Calculated properties

Crystal, Symmetry, Case, Theory, Result
orthorhombic Ba2CoCuN2, Pmmm, -, r2SCAN, density of electronic states g(E) within roughly 0.4 eV on either side of the Fermi level 0.424 states/eV per atom; spin polarization near E_F -5.17 %; largest on-site spin moment 1.542 μB
tetragonal ZnAl2Te4, P-42m, -, PET-OMAD-S (machine-learned potential), bulk modulus K 36 GPa
tetragonal Ni5Co2Sn, I4/mmm, under 2.5 GPa pressure, HSE03, density of electronic states g(E) within roughly 0.2 eV on either side of the Fermi level 0.402 states/eV per atom; spin polarization near E_F -38.35 %; largest on-site spin moment 2.247 μB
orthorhombic Ta2Pd2GeSi, Pmc21, -, MACE-MPA-0 (machine-learned potential), frequency of the lowest Γ-point optical mode (negative values denote imaginary frequencies) 72.15 cm⁻¹
cubic HfSi3C4, P-43m, "Imm2 ordering, 50% unlike pairs", AK13, extinction coefficient at 193 nm 2.217; static refractive index n(0) averaged over directions 2.889; birefringence (n_e − n_o) 0.000
chalcopyrite CdSiAs2, -, under 4 GPa pressure, MACE-MPA-0 (machine-learned potential), average volume per atom 23.4 Å³ per atom
trigonal VPtS3Se, P3m1, FM spin arrangement, r²SCAN+D3(BJ), unit-cell parameter a 3.456 angstrom; length of lattice vector c 11.11 angstrom; ρ 6.088 g/cm3; average distance from each atom to its closest neighbor 2.398 angstrom
orthorhombic C4H16Cl6N2Pt, Immm, under 8 GPa pressure, HSE06+D3, average volume per atom 9.7 Å³ per atom